{"formula": "YAlN2", "sg": "P4/mmm", "xc": "rSCAN", "calculated band gap [eV]": 0.92}
{"formula": "CuInP₄Sn₂", "sg": "I-4", "xc": "HSE06+D3(BJ)", "calculated band gap [eV]": 1.06}
{"formula": "CN₄Zr₅", "sg": "C2/m", "case": "(100) biaxial strain, ε_∥ = +3%, ε_⊥ = 0", "xc": "PBEsol", "calculated band gap [eV]": 0.00}
{"formula": "Pb₂S₃Sn", "sg": "I4/mmm", "case": "under 1 GPa pressure", "xc": "PBEsol", "calculated band gap [eV]": 0.00}